SnPb2SeTe2 (P-3m1), (11-20) surface, 6.6 Å film / PBEsol / work function: 4.27 eV
MoGeSi (I4mm) / PBE / density of states within about 0.2 eV of the Fermi level: 0.138 states/eV per atom / shear modulus (Hill average): 149.5 GPa / Young's modulus (Hill average): 351.8 GPa / elastic constant C11: 337.6 GPa / elastic constant C12: 112.8 GPa / elastic constant C13: 86.12 GPa
WRh3 (P63/mmc), (0001) surface, 4.3 Å film / PBE / surface energy: 2.44 J/m2
GaAl3SbAs3 (Pm) / PBEsol / longitudinal speed of sound in a polycrystal: 5.158 km/s / transverse speed of sound in a polycrystal: 2.891 km/s / elastic Debye temperature: 330.5 K
monoclinic sodium hydroxide, (010) surface plane, 10.1 Å slab / AM05 / electron affinity: 0.83 eV
alpha-cesium perrhenate (I41/amd), (001) surface plane, 14.7 Å slab / HSE06@PBE / calculated band gap: 5.86 eV
CdHgSSe (R3m), (11-20) surface, 6.4 Å film / PET-OMat-S (machine-learned potential) / surface energy: 0.24 J/m2
PtNiZn2, (110) surface slab, approximately 9 Å in thickness, {101}-oriented in the parent tetragonal frame, palladium in place of the outermost nickel / PBEsol (remark: doubtful) / density of states within about 0.2 eV of the Fermi level: 0.323 states/eV per atom
Al2B2P3N (Imm2) / PET-OMat-S (machine-learned potential) (remark: doubtful: it includes the strain energy of another functional's geometry) / formation energy: -0.27 eV/atom
EuZn2PAs (P3m1), (11-20) surface plane, 4.1 Å slab / r2SCAN / electron affinity: 2.99 eV
In2SeS (R3m) / PBE+D3(BJ) / calculated widest gap near the Fermi level: 0.524 eV / calculated gap between filled and empty levels: 0.524 eV
Si4Ge3Sn (P1), Sn-site Ga, 1/4 substitution / PBE / substitution energy: -0.13 eV
Ga6PAs5 (P3m1), Ga-site Be (site 4 of 6), 1/18 substitution / PBEsol (remark: doubtful) / substitution energy: 0.69 eV
ScGaAl2N4 (Cm), (010) surface plane, 4.9 Å slab / MACE-MPA-0 (machine-learned potential) / surface energy: 1.64 J/m2
InScSe3 (P63/mmc), (11-20) surface plane, 6.5 Å slab / PBE / ionization energy: 5.21 eV
orthorhombic calcium chloride (Pnnm), (010) surface plane, 13.0 Å slab / r2SCAN / surface energy: 0.32 J/m2
Li4SSe (R-3m) / PBE+D4 / mean electron effective mass: 0.43 m_e
face-centered cubic platinum / PBE / lattice constant a: 3.967 Å / density: 20.75 g/cm³ / mean distance to the nearest neighbour: 2.805 Å / shortest distance between two atoms: 2.805 Å; vs expt.: a = 3.931 Å (fcc, 293 K), density = 21.45 g/cm³ (native platinum)
GeSi5C5Sn (P3m1), Si-site Sb (site 1 of 5), 1/15 substitution / LDA / density of states within about 0.4 eV of the Fermi level: 0.183 states/eV per atom
TaNb4N5 (P-6m2), neutral missing Ta atom, 40-atom supercell, referenced to the pure elements / r2SCAN / formation energy: 3.87 eV
Hf2VRe3 (P63/mmc) / PBE / formation energy: -0.42 eV/atom
Pb6S5Se (P-3m1) / HSE06@PBE / calculated smallest direct gap: 0.618 eV
4H-zinc sulphide, (10-10) surface plane, 13.3 Å slab / HSEsol / ionization energy: 6.53 eV; vs expt.: ZnS (phase not stated): ionisation energy = 7.5 eV (photothreshold)
AgAl (R-3m) / PET-MAD-S 1.6 (machine-learned potential) / volume: 16.5 Å³/atom